Calculations on the (100) surface of Ir3Se2Te4 [C2/m] (9.7 Å film) with DFT-PBEsol yield an electronic DOS in a window of about ±0.2 eV centered on the Fermi energy of 0.543 states/eV per atom.
Calculations on Zn incorporated on the Al sublattice in tetragonal Pt2PdAl [P4/mbm] (sublattice concentration 1/8) with SevenNet-0 (machine-learned potential) (remark: doubtful: it relaxed to a cell whose proportions differ from the given one's by over 8%) yield a substitutional energy of 1.4 eV.
Calculations on Rh substituting for Ge (site 2 of 2) in GeS2 [Fdd2] (1 in 12) with DFT-r2SCAN yield a total spin moment per cell of 1 μB and a maximum local spin moment of 0.362 μB.
Calculations on Cu incorporated on the Ga sublattice (6-fold site) in orthorhombic Ca2Ga2O5 [Ima2] (sublattice concentration 1/8) with DFT (LDA) (remark: doubtful: it includes the strain energy of another functional's geometry) yield a substitutional energy of 4.0 eV.
Calculations on Nb incorporated on the In sublattice in L12 Pt3In [Pm-3m] (sublattice concentration 1/8) with DFT-r2SCAN yield a lattice constant a of 4.008 Å, an average nearest-neighbor distance at the 12-coordinate dopant site of 2.782 Å and a change in average atomic volume of -0.455 %.
With DFT-r2SCAN, we obtain for Ge incorporated on the Sn sublattice in tetragonal Hf2Sn [I4/mcm] (sublattice concentration 1/8) a substitutional energy of -1.1 eV.
Calculations on Ni incorporated on the Sn sublattice in tetragonal rutile SnO2 (sublattice concentration 1/8) with DFT-PBEsol yield a substitutional energy of 4.5 eV.
With DFT (LDA), we obtain for Ti2PtS4Se2 [Cm] (remark: doubtful: it includes the strain energy of another functional's geometry) a formation energy from the elements of -1.1 eV/atom.
With HSE06+BSE, we obtain for monoclinic Lu2Ge2O7 [C2/m] a refractive index n at 589 nm with electron-hole interaction of 1.914.
Calculations on trigonal Nb6SnS8 [P-3] with DFT-PBEsol yield an electronic DOS in a window of about ±0.4 eV centered on the Fermi energy of 0.354 states/eV per atom.
With sX-LDA, we obtain for monoclinic FrNa2LiCu2P2 [C2/m] a calculated band gap of 1.2 eV.
Calculations on rhombohedral Nb3PdS6(11-20) surface [R-3] (11.6 Å slab) with DFT-HSE06 yield an electronic DOS in a window of about ±0.2 eV centered on the Fermi energy of 0.225 states/eV per atom.
Calculations on Pb incorporated on the Sb sublattice (site 2 of 2) in tetragonal La8Sb5Te [I-4] (sublattice concentration 1/10) with AM05 (remark: doubtful: it includes the strain energy of another functional's geometry) yield a substitutional energy of 1.3 eV.
Calculations on rhombohedral YNi4GaAl2(11-20) surface [R-3m] (8.0 Å slab) with DFT-r2SCAN yield an electron work function of 4.4 eV.
Calculations on Cu substituting for Ga in LaRh2GaGe [I4mm] (1 in 5) with r²SCAN+SOC yield an electronic DOS in a window of about ±0.4 eV centered on the Fermi energy of 0.486 states/eV per atom.
With DFT-HSE06, we obtain for rhombohedral Sn2AsTe [R3m] an electronic DOS in a window of about ±0.4 eV centered on the Fermi energy of 0.389 states/eV per atom.